Calculated properties

compound & space group & functional & theoretical least direct gap [eV] \\
\hline
CsBe3SeI5 & P21 & HSE06 & 4.45 \\